When a Zn atom (bonded to 3 O; 3.46 Å from the defect) at interstitial H (charge -1; as H on metal; nearest metals In at 1.7 Å, Zn at 3.0 Å, Ga at 3.2 Å, Zn at 3.4 Å and Zn at 3.5 Å) in amorphous InGaZnO4 (cooled at 270 K/ps) is calculated with LAK on r2SCAN geometries (remark: such values missed their lab check; a learned potential made the glass; usually not the lowest form at this charge), the C_Q (e²qQ/h) of ⁶⁷Zn is 56.7 MHz.
When a surface O atom (bonded to Si, and to In of the adsorbate; 2.3 Å below the adsorbate-free surface's top heavy atom) beside reacted InMe3 (split into C2H6In (on O) and CH3 (on Si)) on SiO2 (amorphous, Si-CH3 coverage 4.1 nm⁻²) (coverage = 0.69/nm2) is calculated with r2SCAN ΔSCF on r2SCAN+rVV10 geometries (remark: its lab check passed, but had no case like this; one small patch, and a learned potential made the glass; other products may be lower), the O 1s core ionization energy (relative to the vacuum level of the surface with no adsorbate, calibrated using one experimental peak) is 535.46 eV, the oxygen 1s core-electron binding energy shift (ΔCEBE) from the same level in the substrate is -1.88 eV, the initial-state contribution to the substrate-referenced oxygen 1s binding-energy shift is -1.30 eV and the O 1s core-level shift from the substrate line (final-state part only) is -0.58 eV.
When Al(C2H5)* → Al* + C2H5* on the Al/Sc-terminated Al3Sc(111) surface is calculated with rev-vdW-DF2 (remark: this method puts whole depositions too far uphill), the energy of reaction with all species adsorbed separately is 0.20 eV.
When antipolar orthorhombic (Pbca) Hf0.5Zr0.5O2 doped with 6.25 cat.% Ce (epitaxially strained to the (001) plane of the polar phase at +1% biaxial strain, in its own lowest-energy orientation, single Hf15Zr15Ce2O64 SQS) is calculated with PBEsol (remark: not checked against measurements), the energy relative to the polar o-phase (Pca2_1) film is -11.5 meV per formula unit.
When one impact of a neutral 15 eV Ar atom on Cl-terminated Si(100)-(2×1) (one Cl per dimer atom) (incident along the normal, aimed at a point 0.1 Å from the highest Si atom, on a line that passes 0.75 Å from Cl 1.9 Å above the top and 0.10 Å from Si at the top, slab at 0 K, depths below the host's highest atom, negative above it) is calculated with r2SCAN molecular dynamics (remark: one trajectory, not a mean), the depth of the projectile at t = 1.3 fs is -5.53 Å, the depth of the projectile at t = 8.9 fs is -4.88 Å, the depth of the projectile at t = 16.6 fs is -4.23 Å, the depth of the projectile at t = 25.1 fs is -3.59 Å, the depth of the projectile at t = 29.3 fs is -3.35 Å and the depth of the projectile at t = 38.8 fs is -3.04 Å.
When the reaction [C2H6N]* + MoO2Cl2 → Cl* + [C2H6N]MoO2Cl at a full inhibitor layer of (dimethylamino)trimethylsilane (bound by SiMe3(NMe2) → SiC3H9* + C2H6N*; 0.8 per nm²) on bare a-HfO2 (supercell area of 1.19 nm²) is calculated with rev-vdW-DF2//r2SCAN+rVV10 (remark: not checked against measurements; one patch of a glass that a learned potential made), the overall energy change of reaction from isolated reactants to isolated products is -0.79 eV.
We ran optB88-vdW//rev-vdW-DF2 on flake-C10 adsorbed on Ru(10-15) (flake-C10: two fused rings of six bare carbon atoms) (remark: the same calculation in rev-vdW-DF2 missed its lab check) and found that its formation energy relative to CH4(g) and H2(g) is 15.17 eV.
When the (C_{N} + C_{Si}) complex in β-Si3N4 (space group P63/m, no. 176) (charge 0, spin 1/2, on the N site with 3 Si at a mean 1.73 Å, about Cs symmetry, nucleus: C with 1 C at 1.55 Å and 2 Si at 1.86 Å, part of the defect and with the most spin) is calculated with DD-PBE0 on HSE06 geometries, the A_iso(¹³C) is 85.8 MHz, the b(¹³C) (where A∥ = a + 2b) is 70.4 MHz and the local spin population from Voronoi analysis is 0.752 electrons.
We ran ωB97M-V without VV10//ωB97X-D3(BJ) on gaseous Pd(allyl)F (name: (allyl)fluoropalladium) and found that its permanent electric dipole moment is 5.99 D.
We ran harmonic transition-state theory on r2SCAN+rVV10//rev-vdW-DF2 on the surface reaction between MoOCl3* and Si(CH3)3* giving MoOCl2* and SiCl(CH3)3* on molybdenum (110) (remark: the same calculation in rev-vdW-DF2 missed its lab check on barriers; only an estimate, as no saddle converged) and found that its log10 of the forward rate constant in s⁻¹ at 200 °C, per site at unit coverages is -8.8, its log10 of the forward rate constant in s⁻¹ at 300 °C, per site at unit coverages is -5.1, its log10 of the forward rate constant in s⁻¹ at 400 °C, per site at unit coverages is -2.5 and its log10 of the backward rate constant in site⁻¹ s⁻¹ at 300 °C and unit coverages is 6.8.
When electron-impact dissociative attachment of CFBrI gas forming CFI and Br⁻ is calculated with PBE0-D3(BJ)//ωB97X-D3(BJ) (remark: not checked against measurements), the thermodynamic threshold energy at 0 K is -0.97 eV.
We ran r2SCAN on CaPdIn (space group Pnma) (r2SCAN structure, axes b < a < c) and found that its vF (Fermi-surface average) is 6.46 ×10⁵ m/s.
We ran CCSD(T)//ωB97X-D3(BJ) on the gas-phase dissociative electron attachment e⁻ + FeS2 → FeS + S⁻ (remark: not checked against measurements; a ground state's spin is unsure) and found that its thermodynamic threshold energy at 0 K is 0.74 eV.